DFT results

crystal, space group, case, functional, remark, effective activation energy for Hf interstitial-mediated diffusion in the basal plane at 300 °C (formation + migration) [eV]
Al₃Hf, I4/mmm, "TiAl3-type (D0_22), 0.2 at.% Hf-rich", r2SCAN + dilute-defect thermodynamics, this method missed its lab check on diffusion in compounds; a lower path may exist, 2.61